Simulation summary

Rh (Fm-3m), free-standing 0.4 nm thick (110) film, 3 atomic layers, 300 K, current along [1-10]
functional: RPBE on rescaled r2SCAN geometries
remark: not checked against measurements; functionals differ widely on its moments
G_ball/W (ΔE_F = -0.2 eV): 9.79 G₀/nm
G_ball/W (ΔE_F = -0.1 eV): 9.51 G₀/nm
G_ball/W (ΔE_F = +0.1 eV): 10.1 G₀/nm
G_ball/W (ΔE_F = +0.2 eV): 11.7 G₀/nm

anatase TiO2 with 4 Ti replaced by Zr in a supercell of 8 formula units, SQS, no configurational averaging, zero stress, space group: P21
functional: r2SCAN+rVV10
remark: not checked against measurements
shortest cell length: 3.890 Å
second-largest lattice parameter: 3.890 Å
longest unit-cell edge: 10.142 Å
cell volume divided by the number of formula units: 38.36 Å3
largest deviation of an atom from its ideal position: 0.22 Å

the aqueous reaction HCl + SiF2(OSiH3)2 → SiF2Cl(OSiH3) + SiH3(OH), undissociated molecules at 1 mol/L in pure water, no explicit solvent
functional: PBE0-D3(BJ)/SMD//B3LYP-D4
remark: checked against only a few measurements
Δ_rG(25 °C): 26.6 kJ mol⁻¹

aqueous-phase Si-N cleavage by HF + HCl in Si(NH2)2F-NHSiH3 (SiN cluster model), 3 extra explicit H2O, [preassociated etchant] = 1 M, associative mechanism
functional: LC-ωPBE-D3(BJ)/SMD//B3LYP-D4
remark: this method missed its lab check; the change with temperature is unreliable; probably overstates the barrier, as another protonated group would leave first; ωB97M-V's Si-N barriers are far below those from measured etch rates
log10 of the Eyring rate constant per bond (s⁻¹) at 80 °C and 1 M preassociated etchant: 7.2

amorphous Si3N4 with 4.3 NH2 and 4.3 NH per nm², reaction Mo(cht)(CO)3 → Mo(cht)(CO)2* + CO (Mo(cht)(CO)3 = tricarbonyl(cycloheptatriene)molybdenum) at a full inhibitor layer of acetic acid (bound by AcOH + NH2* → C2H3O2* + NH3; 4.3 per nm²), less one molecule per cell,, 1.16 nm² cell
functional: ωB97M-V//r2SCAN+rVV10
remark: not checked against measurements; its edge-sharing tetrahedra may be unusually reactive; one patch of a glass that a learned potential made; the slab has a lower form
E_TS relative to the separated reactants: 0.46 eV
reaction barrier from the adsorbed state: 1.42 eV
ΔE_TS, inhibited minus uninhibited surface, each at its best site: -0.08 eV
ΔE, separated reactants → adsorbed products: 0.20 eV
reaction energy from the separated reactants to the separated products: 0.42 eV

Al3Zr (Pm-3m, No. 221), aluminum-on-zirconium-site plus zirconium monovacancy pair
functional: RPBE
remark: not checked against measurements
pair binding energy (isolated defects minus complex) for Zr vacancy and Al on Zr's site: -0.08 eV

the reaction CCHCHCHCHCC* → CCHCHCCHCC* + H* on Ru(10-15)
functional: optB88-vdW//rev-vdW-DF2
remark: the same calculation in rev-vdW-DF2 missed its lab check
activation energy (E_a) relative to the adsorbed reactant state: 0.70 eV

cleavage of the AlO–OH bond in gas-phase AlO(OH)
functional: CCSD(T)//ωB97X-D3(BJ)
remark: not checked against measurements
energy required to break the bond at T = 0 K: 4.86 eV

SiO2 on polar-face GaN, N atom (bonded to 4 Ga at 1.89 to 2.17 Å; 1.9 Å from the defect's centre; 1.2 Å into the GaN from the interface at the Ga face (0001) of GaN) at a Ga dangling bond (backed by three N) (charge +1; 1.1 Å into the GaN from the interface at the Ga face (0001) of GaN) in a stack
functional: r2SCAN ΔSCF on HSE06 geometries
remark: atoms' shifts narrowly missed their lab check; one small model of the interface
N 1s core-level shift relative to the same atom in the defect-free structure: 0.91 eV

O_i defect in amorphous In-Ga-Zn oxide, cation ratio In:Ga:Zn = 3:1:1, charge -2, as an oxide ion, with O bonded to In at 2.13 Å, In at 2.16 Å, In at 2.18 Å, In at 2.31 Å
functional: r²SCAN
remark: a learned potential made the glass
harmonic wavenumber of the highest localised defect vibration (host immobilised): 509 cm^-1
net charge on that O (Bader partitioning): -1.30 e

Al(C2H5)F(a) → AlF(a) + C2H5(a) at the Al-terminated RuAl(100) surface
functional: harmonic transition-state theory on RPBE//rev-vdW-DF2
log10 k_fwd (s⁻¹) at 200 °C: 5.8
log10 k_fwd (s⁻¹) at 300 °C: 7.0
log10 k_fwd (s⁻¹) at 400 °C: 7.9
log10 of the site-normalized backward rate constant in s⁻¹ at unit coverages, 300 °C: 9.5

amorphous InGaZnO4 (cooled at 3 K/ps), O atom (bonded to 1 In, 1 Ga and 1 Zn; 3.83 Å from the defect) at interstitial H (charge +1; as a hydroxyl; nearest metals Zn at 2.5 Å, Zn at 2.6 Å, In at 2.7 Å, Zn at 2.9 Å and Zn at 3.0 Å)
functional: LAK on r2SCAN geometries
remark: such values missed their lab check; a learned potential made the glass
electric quadrupole coupling constant C_Q of the O-17 nucleus: 3.35 MHz

Mo(CH2CHCH2)Cp(CO)2 adsorbed on Mo(111)
functional: RPBE//rev-vdW-DF2
remark: the same calculation in rev-vdW-DF2 missed its lab check on binding energies; some starts fell apart, so it may be short-lived
harmonic free energy of adsorption at 10 Pa and 200 °C: 0.39 eV
harmonic free energy of adsorption at 10 Pa and 300 °C: 0.73 eV
harmonic free energy of adsorption at 10 Pa and 400 °C: 1.07 eV

W (Im-3m, No. 229), free-standing wire, 0.94 nm across and running along [111],, 12 atoms per unit cell, T = 300 K, transport along the wire axis
functional: PBEsol + non-self-consistent spin-orbit coupling on rescaled r2SCAN geometries
remark: not checked against measurements
G_ball (ΔE_F = -0.2 eV): 10.7 G₀
G_ball (ΔE_F = -0.1 eV): 10.6 G₀
G_ball (ΔE_F = +0.1 eV): 11.6 G₀
G_ball (ΔE_F = +0.2 eV): 12.0 G₀

non-crystalline Ga2O3, Ga atom (bonded to 4 O; 3.61 Å from the defect) at interstitial H (charge +1; as a hydroxyl; nearest metals Ga at 2.4 Å, Ga at 2.5 Å, Ga at 2.5 Å, Ga at 2.7 Å and Ga at 2.8 Å)
functional: r²SCAN
remark: such values missed their lab check; a learned potential made the glass
⁷¹Ga quadrupolar coupling constant C_Q: -28.5 MHz
electric-field-gradient (EFG) asymmetry η: 0.40

gaseous ZrF2Cl, name: chlorodifluorozirconium
functional: CCSD(T)//ωB97X-D3(BJ)
vertical ionisation energy (VIE): 8.17 eV

HfZrO4 (Pc, No. 7), N(O)–F(O), polar orthorhombic phase, alternating Hf/Zr (001) layers, charge state -2, at the O site coordinated by 2 Zr (2.04–2.16 Å) and 1 Hf (2.13 Å) and the O site coordinated by 2 Hf (2.12–2.24 Å) and 2 Zr (2.15–2.26 Å)
functional: r²SCAN
net atomic charge from Bader analysis for one Zr atom 3.0 Å from the center of the defect: 2.65 e
net atomic charge from Bader analysis for one Zr atom 3.2 Å from the center of the defect: 2.23 e
net atomic charge from Bader analysis for one O atom 3.2 Å from the center of the defect: -1.34 e
net atomic charge from Bader analysis for one Hf atom 3.2 Å from the center of the defect: 2.60 e
net atomic charge from Bader analysis for one O atom 3.7 Å from the center of the defect: -1.35 e
O Bader charge (mean of 2 atoms, 4.0 Å from defect centre): -1.35 e

perovskite-phase LaLuO3, SG Pnma, stress = 0
functional: r2SCAN+rVV10
remark: not checked against measurements
effective coordination number (ECoN) of Lu: 6
maximum atomic displacement of Lu relative to its ideal position: 0.00 Å
maximum atomic displacement of O relative to its ideal position: 0.73 Å

otherwise H-covered Si(001)-2×1, with one Ge atom in the nearest like top site that isn't bonded to the site, reaction Cl* + H* → HCl(g) (recombinative desorption) at neighbouring atoms of two dimers in one row (Si-Cl and Si-H), 2.36 nm² cell
functional: transition-state theory on HSE06-D3(BJ)//r2SCAN+rVV10
remark: r2SCAN+rVV10 missed its lab check on barriers; a lower path may exist; the saddle may be that of another motion
log10 of the rate coefficient for crossing the barrier, in s⁻¹, at 400 °C: -8.5
log10 of the rate coefficient for crossing the barrier, in s⁻¹, at 600 °C: -3.1
log10 of the rate coefficient for crossing the barrier, in s⁻¹, at 800 °C: 0.2
log10 of the rate coefficient for crossing the barrier, in s⁻¹, at 1000 °C: 2.5

HfI3 (P6_3/mcm, No. 193)
functional: rev-vdW-DF2
remark: has imaginary modes
shortest Hf-Hf interatomic distance: 3.228 Å
minimum Hf-I distance: 2.893 Å

OH-terminated amorphous SiO2 (4.1 OH nm⁻²), reaction O-H* + MoO2Cl2 → O-MoO2Cl* + HCl at a full inhibitor layer of 2,2,6,6-tetramethyl-3,5-heptanedione (enol) (bound by Hthd + OH* → C11H19O2* + H2O; 1.4 per nm²), lateral cell area: 1.45 nm²
functional: optB88-vdW//r2SCAN+rVV10
remark: not checked against measurements; one patch of a glass that a learned potential made; the reference layer relaxed to a lower form; the slab has a lower form
E_TS relative to the separated reactants: 0.13 eV
reaction barrier from the adsorbed state: 0.81 eV
ΔE, separated reactants → adsorbed products: -0.24 eV
reaction energy from the separated reactants to the separated products: 0.10 eV

polar orthorhombic (Pca21) Hf0.5Zr0.5O2 with Gd on 12.5% of the cation sites and compensating vacancies on 3.12% of the O sites, (111) growth plane, +2% biaxial strain, disorder represented by a single quasi-random Hf14Zr14Gd4O62 supercell
functional: r2SCAN+rVV10
remark: the polar phase is strongly distorted
average Bader charge of Gd: 2.21 e
average Bader charge of Hf: 2.72 e
average Bader charge of Zr: 2.68 e
average Bader charge of O: -1.36 e

polar orthorhombic (Pca21) ZrO2 with La on 6.25% of the cation sites and Ta on 6.25% of the cation sites, stress-free, one quasi-random Zr28La2Ta2O64 cell, uniform polarization reversal with the polar and spacer layers swapping roles
functional: HSE06 on r2SCAN+rVV10 geometries
remark: not checked against measurements
polarization reversal barrier: 27.3 meV per formula unit

amorphous In-Ga-Zn oxide (In:Ga:Zn = 5:1:6), O atom (bonded to 1 In and 3 Zn; 2.54 Å from the defect) at interstitial H (charge -1; as H on metal; nearest metals In at 1.9 Å, Zn at 1.9 Å, Zn at 2.4 Å, In at 2.5 Å and Ga at 3.2 Å)
functional: LAK on r2SCAN geometries
remark: such values missed their lab check; a learned potential made the glass; usually not the lowest form at this charge
electric quadrupole coupling constant C_Q of the O-17 nucleus: 3.55 MHz

gas-phase reaction In(NH2)2(NMe2) → In(NH2)(NMe2) + NH2
functional: a collision-limit estimate on ωB97M-V//PBE0-D3(BJ)
remark: not checked against measurements
log10 of an upper bound on the high-pressure rate constant in s⁻¹ at 200 °C: -15.0
log10 of an upper bound on the high-pressure rate constant in s⁻¹ at 300 °C: -9.2
log10 of an upper bound on the high-pressure rate constant in s⁻¹ at 400 °C: -5.1

otherwise H-covered Si(001)-2×1, reaction GeH3* → GeH* + H2(g) (elimination from an adsorbed fragment; the group's H leaves with one of its own H atoms) at the two atoms of one dimer (Si-GeH3 and Si-H), 2.36 nm² cell
functional: transition-state theory on rev-vdW-DF2//r2SCAN+rVV10
remark: not checked against measurements; a higher saddle may lie on the way; the surface rearranged as it relaxed
log10 of the rate coefficient for crossing the barrier, in s⁻¹, at 400 °C: 2.2
log10 of the rate coefficient for crossing the barrier, in s⁻¹, at 600 °C: 4.7
log10 of the rate coefficient for crossing the barrier, in s⁻¹, at 800 °C: 6.3
log10 of the rate coefficient for crossing the barrier, in s⁻¹, at 1000 °C: 7.4

N,N'-dimethylacetamidinate on NiSi(111) with mixed Ni–Si termination, 1.16 nm² cell, Me-amd: N,N'-dimethylacetamidinate
functional: optB88-vdW//rev-vdW-DF2
remark: not checked against measurements
average formation energy per adsorbate at a coverage of 0.9 nm⁻², relative to gas-phase CH4, NH3 and H2: 2.26 eV
average formation energy per adsorbate at a coverage of 1.7 nm⁻², relative to gas-phase CH4, NH3 and H2: 2.40 eV
average formation energy per adsorbate at a coverage of 2.6 nm⁻², relative to gas-phase CH4, NH3 and H2: 2.44 eV
average formation energy per adsorbate at a coverage of 3.5 nm⁻², relative to gas-phase CH4, NH3 and H2: 2.83 eV

ZrN (Fm-3m), Al migration by the vacancy mechanism, on Zr's site, paired with a vacancy of Zr
functional: PBEsol on r2SCAN geometries
remark: the same calculation in r2SCAN missed its lab check
diffusion activation energy at constant vacancy concentration: 3.90 eV

hydroxylated α-Al2O3(0001) slab bearing 15.3 bridging OH per square nanometer of surface, band of the O-H stretch of weakly hydrogen-bonded OH bonded to two Al (one mode per cell) at the reacting site after the step O-H* + HfI4 → O-HfI3* + HI, lateral cell size 1.4 nm²
functional: GGA-PBEsol
remark: the product may have lower forms
mean bond length ⟨r⟩ of the stretching bonds: 0.975 Å

the third intermediate in the aqueous cleavage of the Hf-O bond of HfF3-OSi(OH)3 (a cluster model of a silicate of Hf) by HF, 3 further explicit waters, etchant at 1 mol/L, a path on which the metal first binds the new group; at this point: with the bond whole and a new group other than water on the metal
functional: ωB97M-V/SMD//B3LYP-D4
Hf-O WBO (bond to leaving group): 0.34
IAO partial charge of the central Hf: 1.91 e
net atomic charge of the leaving O from IAO population analysis: -0.86 e

clean ruthenium (0001) versus OH-terminated amorphous HfO2 (6.7 OH/nm²), initial uptake of bis(ethylcyclopentadienyl)ruthenium after the inhibitor butanal (100 Pa; a full layer wherever it stays), at 10 Pa precursor
functional: transition-state theory on r2SCAN+rVV10 (no better than guessing on published processes)
remark: this method missed its lab check on sticking probabilities; first steps on ideal surfaces, not a film's selectivity; one patch of a glass that a learned potential made; this approach missed its lab check on selectivity; uptake on HfO2 is rough; uptake on Ru(0001) is rough
log10 uptake rate on Ru(0001) minus log10 uptake rate on HfO2 at 250 °C: 1.9
log10 uptake rate on Ru(0001) minus log10 uptake rate on HfO2 at 350 °C: 1.5

gas-phase dissociative ionization e⁻ + AlBr3(OMe2) → AlBr2(OMe2)⁺ + Br + 2 e⁻
functional: CCSD(T)//ωB97X-D3(BJ)
remark: not checked against measurements
thermochemical onset at 0 K: 10.35 eV